Calculated properties

- β-Si3N4(0001) with 6.0 NH2 and 6.0 NH per nm², etch step (*N)2(*NH)SiH + HF(g) + H2O(g) → (*N)2SiHF···*NH2 + H2O(g) (HF adding across the Si-N back bond (to *NH), with H2O as the proton's relay), 1.50 nm² cell: r2SCAN+rVV10 (remark: not checked against measurements) total adsorption energy of the two co-adsorbed reactants (negative for exothermic adsorption) -1.20 eV, ΔE_rxn with reactants and products at infinite separation -0.09 eV, reaction energy from separated reactants to adsorbed products -0.76 eV, E_des of the gaseous product 0.68 eV
- OH-terminated SiO2(101) (α-cristobalite, single silanols, 4.9 OH nm⁻²), etch step (*O)Si(OH)3 + H2O(g) + NH3(g) → *OH + NH3(g) + Si(OH)4(g) (H2O breaking the last Si-O back bond, with NH3 as the proton's relay; once the site has reacted with 2 H2O), lateral cell size: 1.63 nm²: RPBE//r2SCAN+rVV10 (remark: not checked against measurements) total adsorption energy of the two co-adsorbed reactants (negative for exothermic adsorption) -0.65 eV, ΔE_rxn with reactants and products at infinite separation -0.16 eV, reaction energy from separated reactants to adsorbed products -0.29 eV, total desorption energy of the two gaseous products 0.13 eV
- (2×1)-reconstructed Si(100) surface with each dimer atom capped by a single H, etch step (*Si)2(*SiH)SiF + HF(g) + H2O(g) → (*Si)2SiF2 + *SiH2 + H2O(g) (HF breaking the Si-Si dimer bond, with H2O as the proton's relay; doped with P; P in place of a subsurface Si, two bonds from the site), lateral cell size: 1.18 nm²: HSE06-D3(BJ)//r2SCAN+rVV10 (remark: not checked against measurements; a state is metallic, and so sensitive to the k-mesh; its electronic state is in doubt) total adsorption energy of the two co-adsorbed reactants (negative for exothermic adsorption) -0.75 eV
- Ge(110), with one H on each top Ge atom, etch step (*Ge)GeF3 + HF(g) + NH3(g) → *GeH + GeF4(g) + NH3(g) (HF breaking the last Ge-Ge back bond, with NH3 as the proton's relay; once the site has reacted with 2 HF), 1.36 nm² cell: ωB97M-V//r2SCAN+rVV10 (remark: not checked against measurements) total adsorption energy of both molecules before reaction, negative if bound -0.95 eV, ΔE (separated reactants → separated products) -0.32 eV, reaction energy from the separated reactants to the adsorbed products, before desorption -0.80 eV, total desorption energy of both gaseous products 0.49 eV
- AlN(10-10) surface passivated with one fluorine atom on every top-layer aluminum and one hydrogen atom on every top-layer nitrogen, etch step *AlF + *N + HF(g) + H2O(g) → *AlF-F + *N-H + H2O(g) (HF splitting its H-F bond over AlF and N, with H2O as the proton's relay), lateral cell size: 0.93 nm²: HSE06-D3(BJ)//r2SCAN+rVV10 (remark: not checked against measurements) total adsorption energy of the two co-adsorbed reactants (negative for exothermic adsorption) -1.12 eV, ΔE_rxn with reactants and products at infinite separation 1.62 eV, energy of the separated products relative to the separated reactants for the best site found 0.22 eV, reaction energy from separated reactants to adsorbed products 1.00 eV
- aminated monoclinic HfO2(001) surface carrying 3.8 μ-NH2 and 3.8 μ-OH groups per nm², etch step *Hf + *OH + HCl(g) + H2O(g) → *Hf-Cl + H2O(g) + H2O(g) (HCl turning OH into H2O, with H2O as the proton's relay), in-plane supercell area: 1.06 nm2: HSE06-D3(BJ)//r2SCAN+rVV10 (remark: not checked against measurements; the surface is metastable, as it has a lower form) total adsorption energy of both molecules before reaction, negative if bound -0.82 eV, lowest reaction energy found among the sites, separated reactants to separated products 0.53 eV
- Si0.5Ge0.5(100)-(2×1), with one H on each dimer atom, etch step (*Ge)2(*SiH)GeF + HF(g) + H2O(g) → (*Ge)(*SiH)GeF2 + *GeH + H2O(g) (HF breaking the Ge-Ge back bond, with H2O as the proton's relay), 1.22 nm² cell: HSE06-D3(BJ)//r2SCAN+rVV10 (remark: not checked against measurements; one random arrangement of the alloy) total adsorption energy of both molecules before reaction, negative if bound -0.95 eV, ΔE (separated reactants → separated products) 0.16 eV, reaction energy from the separated reactants to the adsorbed products, before desorption -0.26 eV, E_des(product) 0.42 eV
- GaN(0001), with three Cl for every four top Ga atoms, etch step *GaCl + *N + HF(g) + H2O(g) → *GaCl-F + *N-H + H2O(g) (HF splitting its H-F bond over GaCl and N, with H2O as the proton's relay), at a site where one N atom starts bonded to Ga at 1.93, Ga at 1.94, Ga at 1.95, Ga at 1.98 Å, 1.05 nm² cell: HSE06-D3(BJ)//r2SCAN+rVV10 (remark: not checked against measurements; other bonds change too; the polar slab has an unscreened field) total adsorption energy of both molecules before reaction, negative if bound -1.24 eV
- amorphous InGaZnO4 with a surface OH concentration of 6.9 × 10¹⁴ cm⁻², etch step *In + *OH + HF(g) + H2O(g) → *In-F + H2O(g) + H2O(g) (HF turning OH into H2O, with H2O as the proton's relay, with its F going to In), in-plane supercell area: 1.16 nm2: r2SCAN+rVV10 (remark: not checked against measurements; one patch of a glass that a learned potential made; the surface is metastable, as it has a lower form) total adsorption energy of both molecules before reaction, negative if bound -1.74 eV, ΔE (separated reactants → separated products) -0.44 eV, reaction energy from the separated reactants to the adsorbed products, before desorption -1.77 eV, total desorption energy of both gaseous products 1.33 eV